DFT results

- Ni2Si (Pnma), (011) surface, outer planes as cut: Ni2/Ni2/Ni2/Si2 at depths of 0.0/0.3/1.2/1.4 Å, axes: 5.0 × 3.7 × 7.0 Å: RPBE//rev-vdW-DF2 (remark: not checked against measurements) vacuum work function 4.61 eV; vs experiment: Ni2Si (Pnma): work function 4.9 eV